Calculated properties

Formula, System, Functional, Remark, IAO partial charge on Hf in the ground state [e]
amorphous HfO2 on monolayer WSe2, Hf atom (bonded to 6 O at 2.06 to 2.29 Å and 1 Cl at 2.47 Å; bonded to the added Cl; 2.7 Å into the amorphous HfO2 from the interface) at an O dangling bond (backed by two Hf) with Cl in place of the O (charge 0; 0.9 Å into the amorphous HfO2 from the interface) in a stack, HSE06 on HSE06+D3(BJ) geometries, one small model of the interface, 1.49
HfO2 on Al2O3 (both amorphous), Hf atom (bonded to 1 H at 1.99 Å and 6 O at 2.09 to 2.20 Å; bonded to the added H; 1.4 Å into the amorphous HfO2 from the interface) at an O vacancy with added H (charge -1; 0.3 Å into the amorphous HfO2 from the interface) in a stack, HSE06, one small model of the interface; includes a wider rearrangement of the stack, 1.51
amorphous HfO2 on amorphous InGa3Zn2O8, Hf atom (bonded to 6 O at 2.02 to 2.32 Å and 2 F at 2.14 to 2.50 Å; bonded to the added F; 0.2 Å into the amorphous HfO2 from the interface) at an O vacancy with added 2 F (charge 0; 0.2 Å into the amorphous HfO2 from the interface) in a stack, HSE06, one small model of the interface; includes a wider rearrangement of the stack; a lower structure may be missing, 1.54
amorphous HfO2 on amorphous SiO2, Hf atom (bonded to 8 O at 2.10 to 2.42 Å; 4.6 Å from the defect's centre; 2.0 Å into the amorphous HfO2 from the interface) at interstitial O (charge +2; 5.4 Å into the amorphous HfO2 from the interface) in a stack, HSE06, one small model of the interface; includes a wider rearrangement of the stack, 1.59
Hf0.5Zr0.5O2/SiO2 on Si(001), Hf atom (bonded to 5 O at 1.93 to 2.11 Å; 2.2 Å from the defect's centre; 4.1 Å into the amorphous Hf0.5Zr0.5O2 from the SiO2/Hf0.5Zr0.5O2 interface nearest the channel's lower face) at an O vacancy (charge +2; 2.8 Å into the amorphous Hf0.5Zr0.5O2 from the SiO2/Hf0.5Zr0.5O2 interface nearest the channel's lower face) in a stack, HSE06, one small model of the interface; atoms move off their sites; the defect has rebonded away from its first site, 1.53